Computed values

Fe2CoPd (space group I4/mmm) by DFT (LDA) -> density of states N(E) averaged over approximately EF ± 0.2 eV 1.010 states/eV per atom, average electron speed at the Fermi level 3.099 10⁵ m/s, electron spin polarization in an energy window around EF -60.75 %, maximum local spin moment 2.662 μ_B
MoSe₂Te₂W (space group No. 187) by PBE+D3(BJ) -> harmonic average of the effective mass of holes over crystal directions 0.589 m0, GH 43.21 GPa, isotropic Young's modulus in the Voigt–Reuss–Hill (VRH) scheme 102.2 GPa, second-order elastic constant C11 167.3 GPa, second-order elastic constant C12 31.74 GPa